tetragonal CrHfNbO6 (#102) / HSE06 hybrid DFT / maximum magnitude of the atomic-sphere moment μ(Cr): 2.47 μB
tetragonal Ta4FeRh (#124) / r2SCAN + SOC / magnetic anisotropy constant K: -7.84 MJ/m³ / E_MAE: -4.8 meV per magnetic atom / spin magnetisation: 0.10 T
monoclinic TlPbPS4 (#11) / r2SCAN+rVV10 / occupation n_3p per P atom: 2.8 / occupation n_3p per S atom: 4.5 / normalized first moment of the occupied S 3p projected density of states about the VBM: -2.19 eV
cubic PtSi64 (#215) / r2SCAN + SOC / hole-band spin splitting: 0.00 meV / valence-band spin-splitting constant: 0.07 eV Å / CB spin splitting: 0.00 meV